First-principles data

## monoclinic hafnia in No. 14, F-Al pair (F_O–Al_Hf), charge +1, spin 1/2, on the O site with 3 Hf at a mean 2.08 Å, about C1 symmetry, nucleus: F with 2 Hf at 2.21 Å and 1 Al at 2.35 Å, part of the defect, 2.63 Å from the atom with the most spin
PBEsol on HSE06 geometries results
remark: a lower, rearranged state exists; in a test radical the isotropic part was over 25% off the all-electron value
isotropic ¹⁹F hyperfine coupling constant: 0.96 MHz
anisotropic ¹⁹F hyperfine constant b (A∥ = a + 2b): 8.77 MHz

## Si-terminated C54-TiSi2(111) with an adlayer of C6H6, 1.36 nm² cell
optB88-vdW//rev-vdW-DF2 results
remark: not checked against measurements
average adsorption energy per adsorbate at a coverage of 0.7 nm⁻² (negative if bound): -0.57 eV
average adsorption energy per adsorbate at a coverage of 1.5 nm⁻² (negative if bound): -0.60 eV
average adsorption energy per adsorbate at a coverage of 2.2 nm⁻² (negative if bound): -0.62 eV
average adsorption energy per adsorbate at a coverage of 2.9 nm⁻² (negative if bound): -0.67 eV

## In DB (neighbors: 2 P, 1 O) near the HfO2/InP(001) interface (In-terminated InP), 0.9 Å into the InP from interface 2, the lower cation-terminated (001) face of InP against HfO2, total charge +1, reaction: In-H + H in a bond of the channel → bare In + H2
r²SCAN results
remark: one path at one site in one model; the bonds that change differ from those named; the reactants have a lower arrangement; the products have a lower arrangement; only H's modes are counted; not checked against measurements
zero-point vibrational energy (ZPVE) correction to the forward barrier height, with H: -0.073 eV
change in forward barrier height due to zero-point energy, deuterated: -0.051 eV
zero-point energy correction to the reverse barrier for hydrogen: -0.108 eV
zero-point contribution to the barrier of the back reaction with deuterium: -0.077 eV
zero-point energy contribution to ΔE of reaction, with hydrogen: 0.036 eV
change in reaction energy due to zero-point energy, deuterated: 0.025 eV

## amorphous SiO2 surface with an OH density of 4.1 nm⁻², reaction O-H* + O-WCl4* → (O)2WCl3* + HCl (later ligand exchange; following O-H* + WCl5 → O-WCl4* + HCl; the grafted W is bonded to one O and one OH of the surface), 1.45 nm² cell
RPBE//r2SCAN+rVV10 results
remark: not checked against measurements; one patch of a glass that a learned potential made
overall reaction energy, products separated: 0.49 eV
energy change of reaction to the separated products at the most favorable site identified: 0.32 eV
reaction energy to the adsorbed products, before desorption: 0.48 eV
energy required to desorb the gaseous product: 0.01 eV

## Langmuir–Hinshelwood step ZnCl(a) + H(a) → Zn(a) + HCl(a) on the (111) face of Cu
RPBE//rev-vdW-DF2 results
remark: this method puts whole depositions too far uphill
ΔrE for separately adsorbed species: 1.36 eV

## isolated neutral P–P diatomic system, lowest electronic state found, head-on collision, by centre-of-mass energy
scalar-relativistic Hartree-Fock results
remark: not checked against measurements
distance of closest approach r0 at E = 1 eV: 1.574 Å
distance of closest approach r0 at E = 3 eV: 1.508 Å
distance of closest approach r0 at E = 10 eV: 1.369 Å
distance of closest approach r0 at E = 30 eV: 1.177 Å
distance of closest approach r0 at E = 100 eV: 0.886 Å
distance of closest approach r0 at E = 300 eV: 0.629 Å

## a-InGaZnO4 (cooling rate 3 K/ps), Zn atom (neighbours O at 1.91, 1.94, 1.95 and 2.12 Å; H at 1.82 Å; nearest metal In at 3.22 Å; 1.82 Å from the defect) at interstitial H (charge 0; as H on metal; nearest metals Zn at 1.8 Å, Ga at 2.7 Å, Zn at 2.8 Å, Ga at 3.1 Å and Ga at 3.2 Å)
r²SCAN results
remark: a learned potential made the glass; the isotropic part lacks core polarization; this form is never the stable one in HSE06
a_iso(⁶⁷Zn): -59.7 MHz
zinc-67 principal hyperfine parameter A of smallest magnitude: -39.7 MHz
intermediate-magnitude principal component of the zinc-67 hyperfine interaction: -64.6 MHz
⁶⁷Zn HFC tensor principal value of greatest magnitude: -74.8 MHz

## MeC(NMe)2* + CH3OH* → MeC(NMe)(NHMe)* + CH3O* on Ru(0001), HMe-amd: N,N'-dimethylacetamidine, Me-amd: N,N'-dimethylacetamidinate
rev-vdW-DF2 results
remark: not checked against measurements
ΔrE for separately adsorbed species: -0.34 eV

## amorphous Si3N4 with 4.3×10¹⁴ cm⁻² NH2 and 4.3×10¹⁴ cm⁻² NH, (cyclopentadienyl)tris(dimethylamido)hafnium adsorbed on a full inhibitor layer of butanal (bound by butanal → C4H8O*; 0.9 per nm²), 1.16 nm² cell
r2SCAN+rVV10 results
remark: one patch of a glass that a learned potential made; the slab has a lower form
shortest hafnium–hydrogen distance, from the molecule to the surface: 3.24 Å
h(Hf) of the precursor above the uppermost heavy atom of the unperturbed layer: -1.4 Å
adsorbate net charge from Bader analysis: -0.01 e

## [In(C4H5O6)(H2O)5]²⁺ = [In(C4H4O6)(H2O)4]⁺ + H2O + H⁺ (aqueous), ligand, in any protonation state: L-tartrate
LC-ωPBE-D3(BJ)/SMD//B3LYP-D4 with no outer waters and a literature proton hydration energy results
remark: the same calculation in ωB97M-V/SMD missed its lab check; the method's mean absolute error on like measurements is 4.1 log units
acid dissociation constant (pKa) at 25 °C: -1.6

## polar orthorhombic (Pca21) ZrO2 with Fe on 12.5% of the cation sites and compensating vacancies on 3.12% of the O sites, stress-free, one quasi-random Zr28Fe4O62 cell, uniform polarization reversal with oxygen crossing the cation planes, through Pbcm
r2SCAN+rVV10 results
remark: includes an atom's hop to another site; an electronic state is unsure
average volume per cation in the transition-state structure: 32.98 Å^3
calculated band-gap energy (at the transition state): 1.6 eV

## gaseous MoCl, name: molybdenum monochloride
ωB97M-V without VV10//ωB97X-D3(BJ) results
dipole moment μ: 4.79 D